Simulation summary

SrH₂S₂ [P-3m1], nanosheet, 4 layers / HSEsol / VBM depth below vacuum: 5.90 eV
LiI [Fm-3m], (110) surface, 4.2 Å film / MS-PBEl / VBM depth below vacuum: 6.50 eV [experiment: LiI (Fm-3m): ionisation energy 7.3 eV (photoemission threshold)]